{"compound": "beta-HgS", "space_group": "F-43m", "system": "O substituting for S, 6.25% O", "method": "r2SCAN", "calculated gap between filled and empty levels [eV]": 0.000}